First-principles data

| compound | case | theory | remark | ⁶⁷Zn NMR quadrupolar coupling parameter C_Q [MHz] |
|---|---|---|---|---|
| a-InGaZnO4 (cooling rate 270 K/ps) | Zn atom (bonded to 4 O and 1 H; to 4 O without the defect; 2.10 Å from the defect) at interstitial H (charge -1; as H on metal; nearest metals Zn at 1.7 Å, In at 2.0 Å, Zn at 2.1 Å, Ga at 2.7 Å and Ga at 3.4 Å) | HSE06 on r2SCAN geometries | such values missed their lab check; a learned potential made the glass; usually not the lowest form at this charge | -24.3 |